Calculated properties

1. baddeleyite (ZrO$_2$), N dopant on an O site, charge +2, spin 1/2, on the O site with 3 Zr at a mean 2.09 Å, about C1 symmetry, nucleus: Zr with 7 O at 2.03 to 2.29 Å, 3.12 Å from the atom with the most spin: HSE06 hybrid DFT (remark: the isotropic part lacks core polarization) axial ⁹¹Zr hyperfine coupling b (A∥ = a + 2b) -2.98 MHz